According to r2SCAN+rVV10, α-TiNI (temperature: 300 K) has a phonon frequency at 50% of cumulative κ_lat (grain size 100 nm) of 88 1/cm and a phonon frequency at 90% of cumulative κ_lat (grain size 100 nm) of 465 1/cm.
At the r²SCAN level, Ag3Sn2Ge3P6 [I-43m, #217] shows an average linear TEC at T = 1000 K of 12.0 ×10⁻⁶ K⁻¹ and an average linear TEC at T = 1300 K of 12.1 ×10⁻⁶ K⁻¹.
According to r²SCAN, YPdAuSi2 [I-4m2, #119] has a plasma energy ħω_p of 5.5 eV, an rms Fermi velocity of 0.82 ×10⁶ m/s, a density of states at the Fermi level for both spins of 0.30 per eV per atom, an Eliashberg coupling constant λ of 0.34, an electron-phonon coupling parameter for transport of 0.35 and a phonon energy ħω where cumulative λ_tr(ω) reaches λ_tr/2 of 14 meV.
At the r²SCAN level, Gd3BiO7 [Cmcm, #63] (temperature: 300 K) shows a cubic-to-harmonic force ratio in percent at classical thermal displacements of 15, a 4ph percentage of the scattering rate of heat-carrying modes of 17 and a coherences' conductivity κ_C as a percentage of total lattice thermal conductivity of 23.
At the r2SCAN+U level, BiCrTiO6 [P42nm, #102] (temperature: 300 K) shows a phonon frequency at 50% of cumulative κ_lat (grain size 100 nm) of 91 1/cm and a phonon frequency at 90% of cumulative κ_lat (grain size 100 nm) of 269 1/cm.
According to r²SCAN, Ca2Zn2P3 [C2/m, #12] has a Ca RMS displacement per axis at 0 K of 0.051 Å, a Zn RMS displacement per axis at 0 K of 0.047 Å and a P RMS displacement per axis at 0 K of 0.050 Å.
At the r2SCAN+rVV10 level, Cs6OCl4 [R-3c, #167] shows a Cs RMS displacement per axis at 298 K of 0.167 Å, an O RMS displacement per axis at 298 K of 0.150 Å and a Cl RMS displacement per axis at 298 K of 0.186 Å.
At the HSE06 + SOC level, holes in ZnSn2F6 [P21/c, #14] shows a thermopower S with 1e+18 carriers/cm³ at 600 K of 770 μV/K, a thermopower S with 1e+19 carriers/cm³ at 600 K of 572 μV/K, a thermopower S with 1e+20 carriers/cm³ at 600 K of 374 μV/K and a thermopower S with 1e+21 carriers/cm³ at 600 K of 180 μV/K.
At the r²SCAN level, BiRhSe [P213, #198] shows a maximum e_33 over all directions of 0.23 C m⁻², a longitudinal d_max of 2.1 pC/N, a max. piezo charge constant d (shear mode) of 3.7 pC/N, a magnitude of the hydrostatic piezoelectric coefficient d_h of 0.0 pC/N, a maximum g_33 over all directions of 6.9 mV m/N and a highest electromechanical coupling constant K² (thickness mode) of 0.1 %.
According to r²SCAN, Ag2PdCl4 [Cmce] has a highest infrared-active longitudinal optical mode frequency of 325 1/cm.
At the r2SCAN+U level, ZnNiF6 [R-3, #148] shows a static dielectric constant ε_0 of 7.
According to r²SCAN, Ag2HgGeSeS3 [Cm] (remark: signs depend on the cell's orientation) has a piezoelectric strain constant d31 of 3.2 pC/N, a piezoelectric strain constant d32 of -2.5 pC/N, a piezoelectric strain constant d33 of -0.3 pC/N and a piezoelectric strain constant d35 of 1.0 pC/N.
According to PBEsol + SOC, L12 Pt3Zn [Pm-3m, #221] has a plasma energy ħω_p of 5.2 eV, an rms Fermi velocity of 0.35 ×10⁶ m/s, a density of states at the Fermi level for both spins of 1.23 per eV per atom, an Eliashberg coupling constant λ of 0.60, an electron-phonon coupling parameter for transport of 0.64 and a phonon energy ħω where cumulative λ_tr(ω) reaches λ_tr/2 of 12 meV.
According to r2SCAN+U, MnZr(AsO4)2 [I-4m2, #119] has a Mn RMS displacement per axis at 298 K of 0.077 Å, a Zr RMS displacement per axis at 298 K of 0.060 Å, an As RMS displacement per axis at 298 K of 0.062 Å and an O RMS displacement per axis at 298 K of 0.090 Å.
At the r²SCAN level, Ga-1212 (Sr2YCu2GaO7) shows a spontaneous polarization of 22.9 μC cm⁻², an upper bound on the polarization switching barrier of 42.7 meV per atom, an upper limit on the depth of the polar energy well of 42.7 meV per atom, an upper bound on the ideal switching field of 36.2 MV/cm and an energy of the nonpolar reference structure relative to the polar phase of 42.7 meV per atom.
According to r2SCAN + SOC, 1T-PtS2 [P-3m1] (remark: The undoped crystal's own electrons and holes change the coefficient by 10 μV/K or more up to 10¹⁸ per cm³ at 600 K and up to 10¹⁹ at 900 K, and the second set's often at heavier doping and lower temperature too. Those values, of which some even have their sign reversed, hang on the gap, and on giving electrons and holes the same relaxation time. r2SCAN usually makes a gap too narrow. HSE06 gives these bands a gap of 1.29 eV) has a Seebeck coefficient at zero doping and 600 K with 1/τ(E) ∝ DOS(E) of -426 μV/K and a Seebeck coefficient at zero doping and 900 K with 1/τ(E) ∝ DOS(E) of -189 μV/K.